PtAl₂ (platinum dialuminide) in Fm3̄m, boron diffusing interstitially, in its equilibrium configuration B kicks out a host Pt atom and occupies its site
functional: r²SCAN+rVV10 on rescaled r²SCAN geometries
remark: not checked against measurements; the lowest interstitial has a host atom off its site, which may take a high barrier to reach; in the undisturbed crystal it would dissolve less, bind to vacancies much more strongly and perhaps move faster; reaching this path from the most stable site may cost more
migration barrier for diffusion in three dimensions (without zero-point energy): 1.52 eV
migration barrier for diffusion in three dimensions (with zero-point energy from r2SCAN): 1.55 eV